DFT results

r2SCAN gives monoclinic Pt2Co5 [C2/m, #12] a calculated electronic band gap of 0.0 eV.

r2SCAN predicts that trigonal Ti12ON2 [P312, #149] has a formation energy of -1.0 eV/atom.

r2SCAN gives monoclinic Rb6Si2O7 [P21/c, #14] a bulk modulus B0 of 42 GPa.

r2SCAN predicts that triclinic Pt2Mg13 [P-1, #2] has an atomic volume of 21 Å^3/atom.

PBEsol gives rhombohedral MnCuCl3 [R-3, #148] a G-modulus of 7 GPa and an elastic modulus of 19 GPa.

r2SCAN+rVV10 predicts that a neutral vacant copper site (Va_Cu) in orthorhombic GaCuTeSe [I212121, #24] (Cu-rich) has a formation energy E_f of 0.1 eV.

HSE06+D3 gives monoclinic W7OsS16 [Cm, #8] a calculated electronic band gap of 1.0 eV.

HSE06 predicts that tetragonal HgRb2Cl2F2 [I4/mmm, #139] has a calculated min. direct gap of 4.65 eV.

r2SCAN gives monoclinic InBa3N (310) [C2/m, #12] a γ_surf of 0.4 J/m2.

r2SCAN predicts that tetragonal CuBaSeF [P4/nmm, #129] has a bulk modulus B0 of 59 GPa.

r2SCAN gives TlF3 [Pnma] a magnetic moment per atom of 0.0 μB/atom.

r2SCAN gives interstitial nitrogen (N_i) in hexagonal Ni2Si3 [P63/mmc, #194] (remark: with the framework broken) a binding energy of a single interstitial N atom of -1.52 eV.

r2SCAN gives the (31-1) surface of Sr2Pd2Sb [C2/c] a work function of 3.2 eV.

HSE06 predicts that BaCdAl4O8 [P-31m] has a formation energy of -2.8 eV/atom.

r2SCAN gives La2TiO5 [Pnma] an elongation ratio of the Wulff shape of 1.303, an equilibrium morphology flatness of 1.25, an area fraction of the dominant facet family in the Wulff shape of 59 %, a weighted surface energy of the Wulff shape of 0.81 J/m2, a 5 nm particle formation energy of -3.571 eV/atom and a Wadell sphericity of the Wulff polyhedron of 0.87.

r2SCAN gives HfMoZn4 [F-43m] a magnetic moment per atom of 0.0 μB/atom.

r2SCAN gives tetragonal CoSmAsO [P4/nmm, #129] a formation energy of -2.0 eV/atom.

r2SCAN, harmonic predicts that Li2ZrN2 [P-3m1] (element: N) has a r2SCAN rms vibrational amplitude of N per Cartesian direction at 298 K of 0.064 Å.

r2SCAN+rVV10 gives triclinic Nb5Ta4Ti2 [P-1, #2] a magnetic moment per atom of 0.0 μB/atom.

derived from a search for surface states (r2SCAN) predicts that tetragonal Cd5TeS4 [I-4m2, #119] (remark: may differ on a face or cut of like energy) has a surface-to-bulk band gap ratio (semilocal DFT) of 100 %.

r2SCAN predicts that interstitial He in HfTi3C2 [P-3m1] has a binding energy of a single interstitial He atom of -1.86 eV, a volume change on inserting one He atom of 5.3 Å³ and a net cell magnetic moment change ΔM for one added He atom of 4.51 Bohr magnetons.

r2SCAN+rVV10 predicts that a neutral vacant silver site (Va_Ag) in tetragonal In2AgAsS2 [I-4m2, #119] (Ag-rich) has a formation energy E_f of 0.9 eV.

r2SCAN gives tongbaite (Cr3C2) a magnetic moment per atom of 0.0 μB/atom.

r2SCAN predicts that tetragonal BiAu2Tb5 [I4/mcm, #140] (remark: 4f moments left out) has a magnetic moment per atom of 0.0 μB/atom.